Ta4WRu [No. 123], (110)-oriented surface, 4.5 Å film by r²SCAN+SOC → DOS within ~0.2 eV of E_F 1.311 states/eV per atom
Mg2Hg4S2TeSe3 [No. 1] by HSE06 → bulk modulus 50 GPa